Calculated properties

When a free-standing (101) film of 6 cation layers cut from rutile (P42/mnm) TiO2 (2×1 cell, with 2 × (O added as a peroxide) on each face per 50 Å² cell) is calculated with PBEsol on r2SCAN+rVV10 geometries (remark: not checked against measurements; these methods wrongly put other TiO2 phases below rutile), the energy relative to the bulk rutile (P42/mnm) phase and free O2 at 0 K is 315.0 meV per cation.